DFT results

According to transition-state theory on rev-vdW-DF2//r2SCAN+rVV10, the reaction O-SiMe3* + NH3 → O-H* + SiMe3(NH2) (inhibitor's displacement; following O-H* + SiMe3(NMe2) → O-SiMe3* + HNMe2; the grafted Si is bonded to one O of the surface) on α-phase Al2O3(0001) surface after hydroxylation, with an areal density of bridging OH of 15.3 nm⁻² (1.37 nm² cell) (remark: not checked against measurements) has a log10 of the rate in s⁻¹ per unoccupied site for gas-phase reactant at 1 Torr crossing the barrier at 100 °C of -21.4, a log10 of the rate in s⁻¹ per unoccupied site for gas-phase reactant at 1 Torr crossing the barrier at 200 °C of -16.5, a log10 of the rate in s⁻¹ per unoccupied site for gas-phase reactant at 1 Torr crossing the barrier at 300 °C of -13.3, a log10 of the rate in s⁻¹ per unoccupied site for gas-phase reactant at 1 Torr crossing the barrier at 400 °C of -11.1, a log10(k/s⁻¹) from the adsorbed state at 100 °C of -16.7 and a log10(k/s⁻¹) from the adsorbed state at 200 °C of -10.7.

According to r2SCAN+rVV10, the polar Pca2₁ phase of HfO2 with 3.12 cat.% Al and 3.12 cat.% Ta (stress-free, one quasi-random Hf30AlTaO64 cell, uniform polarization reversal with the polar and spacer layers swapping roles) (remark: this method missed its lab check; real films switch at far lower fields) has a forward-switching intrinsic E_c, from the steepest gradient of the energy–polarization path of 12.8 MV/cm and an intrinsic coercive field for backward switching, from the steepest slope of the energy path of 12.6 MV/cm.

According to PBE0-D3(BJ)//ωB97X-D3(BJ), the gas-phase abstraction Ni(acac)2 + CH3 → Ni(CH3C(O)CHC(CH2)O)(acac) + CH4 (acac: acetylacetonate) (remark: the same calculation in ωB97M-V missed its lab check on transition metals' reaction enthalpies; a ground state's spin is unsure) has a molar reaction enthalpy Δ_rH at T = 298 K of -48.2 kJ mol⁻¹.

According to HISS + transition-state theory with r2SCAN prefactors, oxygen vacancy in amorphous indium–gallium–zinc oxide (In:Ga:Zn atomic ratio 3:1:2) (168-atom sample no. 6) (remark: a learned potential made the glass; not checked against measurements; the highest saddle's energy is only estimated; corrected for the glass's own relaxation; a lower path may be missing) has a log D (base 10, D in cm²/s) at 200 °C with E_F pinned at the CBM and trapping in the 0 charge state of -18.2.